## Si(100)-(2×1) with Cl-Si-Si-Cl surface dimers (one Cl per dimer atom), Mo(CO)6 adsorbed, 1.18 nm² cell
transition-state theory on optB88-vdW//r2SCAN+rVV10 results
remark: not checked against measurements
log10 of the rate coefficient for molecular desorption in s⁻¹ at 150 °C: 12.6

## clean Ru(0001), (cyclopentadienyl)tris(dimethylamido)hafnium adsorbed on a full inhibitor layer of C6H6 (bound by C6H6 → C6H6*; 2.5 per nm²), 1.57 nm² cell
transition-state theory on rev-vdW-DF2//r2SCAN+rVV10 results
remark: not checked against measurements; with estimated vibrations
log10 of the rate coefficient for molecular desorption in s⁻¹ at 150 °C: 12.1

## a-SiO$_{2}$ with an OH site density of 4.1 sites/nm², MoOF4 adsorbed on a full inhibitor layer of (dimethylamino)trimethylsilane (bound by SiMe3(NMe2) + H* → SiC3H9* + C2H7N; 2.8 per nm²), 1.45 nm² cell
transition-state theory on r2SCAN+rVV10 results
remark: not checked against measurements; one patch of a glass that a learned potential made; the slab has a lower form; with estimated vibrations
log10 of the rate coefficient for molecular desorption in s⁻¹ at 250 °C: 12.4

## a-TiO$_{2}$ with an OH site density of 4.1 sites/nm², MoO2Cl2 adsorbed on a full inhibitor layer of (dimethylamino)trimethylsilane (bound by SiMe3(NMe2) + H* → SiC3H9* + C2H7N; 3.4 per nm²), 1.46 nm² cell
transition-state theory on HSE06-D3(BJ)//r2SCAN+rVV10 results
remark: not checked against measurements; one patch of a glass that a learned potential made; with estimated vibrations
log10 of the rate coefficient for molecular desorption in s⁻¹ at 250 °C: 11.9
log10 of the rate coefficient for molecular desorption in s⁻¹ at 400 °C: 12.9

## a-HfO$_{2}$ with an OH site density of 6.7 sites/nm², (cyclopentadienyl)tris(dimethylamido)hafnium adsorbed on a full inhibitor layer of aniline (bound by aniline + OH* → C6H6N* + H2O; 4.2 per nm²), 1.19 nm² cell
transition-state theory on rev-vdW-DF2//r2SCAN+rVV10 results
remark: not checked against measurements; one patch of a glass that a learned potential made; with estimated vibrations
log10 of the rate coefficient for molecular desorption in s⁻¹ at 150 °C: 12.7

## a-Al$_{2}$O$_{3}$ with an OH site density of 7.2 sites/nm², MoO2Cl2 adsorbed on a full inhibitor layer of isopropanol (bound by iPrOH + OH* → C3H7O* + H2O; 3.6 per nm²), 1.11 nm² cell
transition-state theory on ωB97M-V//r2SCAN+rVV10 results
remark: not checked against measurements; one patch of a glass that a learned potential made; the slab has a lower form; with estimated vibrations
log10 of the rate coefficient for molecular desorption in s⁻¹ at 250 °C: 12.2

## non-crystalline Si$_{3}$N$_{4}$ with 4.3 surface NH$_{2}$ and 4.3 surface NH per square nanometer, tetrakis(dimethylamido)hafnium adsorbed on a full inhibitor layer of benzotriazole (bound by benzotriazole + NH2* → C6H4N3* + NH3; 3.4 per nm²), 1.16 nm² cell
transition-state theory on ωB97M-V//r2SCAN+rVV10 results
remark: not checked against measurements; one patch of a glass that a learned potential made; the slab has a lower form; with estimated vibrations
log10 of the rate coefficient for molecular desorption in s⁻¹ at 150 °C: 10.3
log10 of the rate coefficient for molecular desorption in s⁻¹ at 250 °C: 12.0
log10 of the rate coefficient for molecular desorption in s⁻¹ at 350 °C: 13.1

## clean TiN(100), bis(ethylcyclopentadienyl)ruthenium adsorbed on a full inhibitor layer of aniline (bound by aniline → C6H6N* + ½ H2; 4.5 per nm²), 1.78 nm² cell
transition-state theory on r2SCAN+rVV10 results
remark: not checked against measurements; with estimated vibrations
log10 of the rate coefficient for molecular desorption in s⁻¹ at 150 °C: 12.5

## Cu$_{2}$O(100) with a bridging OH density of 5.6 nm⁻², as a model of the native oxide on Cu, H2 adsorbed on a full inhibitor layer of 3-hexyne (bound by hexyne + H* → C6H11*; 2.8 per nm²), 1.43 nm² cell
transition-state theory on rev-vdW-DF2//r2SCAN+rVV10 results
remark: r2SCAN+rVV10 missed its lab check on layers' densities and losses
log10 of the rate coefficient for molecular desorption in s⁻¹ at 450 °C: 13.2

## AlN(0001) with 3/4 ML NH$_{2}$ and 1/4 ML NH$_{3}$ on the top-layer Al atoms, tris(acetylacetonato)ruthenium adsorbed, 1.00 nm² cell
transition-state theory on rev-vdW-DF2//r2SCAN+rVV10 results
remark: not checked against measurements; crowded by its periodic images; the polar slab has an unscreened field
log10 of the rate coefficient for molecular desorption in s⁻¹ at 150 °C: 12.6

## pristine C54-TiSi$_{2}$(001), tetrakis(dimethylamido)hafnium adsorbed on a full inhibitor layer of aniline (bound by aniline → C6H6N* + H*; 4.5 per nm²), 1.57 nm² cell
transition-state theory on optB88-vdW//r2SCAN+rVV10 results
remark: not checked against measurements; the slab has a lower form; with estimated vibrations
log10 of the rate coefficient for molecular desorption in s⁻¹ at 150 °C: 10.5
log10 of the rate coefficient for molecular desorption in s⁻¹ at 250 °C: 12.2

## clean Cu(111), tetrakis(dimethylamido)hafnium adsorbed on a full inhibitor layer of 3-hexyne (bound by hexyne → C6H9* + ½ H2; 2.7 per nm²), 1.48 nm² cell
transition-state theory on optB88-vdW//r2SCAN+rVV10 results
remark: not checked against measurements; with estimated vibrations
log10 of the rate coefficient for molecular desorption in s⁻¹ at 150 °C: 10.4
log10 of the rate coefficient for molecular desorption in s⁻¹ at 250 °C: 12.1

## a-Ta$_{2}$O$_{5}$ with an OH site density of 4.7 sites/nm², tetrakis(dimethylamido)hafnium adsorbed on a full inhibitor layer of butylphosphonic acid (bound by BuPO3H2 + OH* → PC4H10O3* + H2O; 4.7 per nm²), less one molecule per cell,, 1.27 nm² cell
transition-state theory on rev-vdW-DF2//r2SCAN+rVV10 results
remark: not checked against measurements; one patch of a glass that a learned potential made; the reference layer relaxed to a lower form; the slab has a lower form; with estimated vibrations
log10 of the rate coefficient for molecular desorption in s⁻¹ at 150 °C: 11.8

## bare W(110), (cyclopentadienyl)tris(dimethylamido)hafnium adsorbed on a full inhibitor layer of methanesulfonic acid (bound by MeSO3H → CH3SO3* + ½ H2; 6.1 per nm²), less one molecule per cell,, 1.48 nm² cell
transition-state theory on rev-vdW-DF2//r2SCAN+rVV10 results
remark: not checked against measurements; with estimated vibrations
log10 of the rate coefficient for molecular desorption in s⁻¹ at 150 °C: 12.0

## clean Mo(110), Mo(CO)6 adsorbed on a full inhibitor layer of butylphosphonic acid (bound by BuPO3H2 → PC4H10O3* + ½ H2; 5.9 per nm²), less one molecule per cell,, 1.54 nm² cell
transition-state theory on optB88-vdW//r2SCAN+rVV10 results
remark: not checked against measurements; the reference layer relaxed to a lower form; with estimated vibrations
log10 of the rate coefficient for molecular desorption in s⁻¹ at 150 °C: 10.7
log10 of the rate coefficient for molecular desorption in s⁻¹ at 250 °C: 11.8
log10 of the rate coefficient for molecular desorption in s⁻¹ at 350 °C: 12.5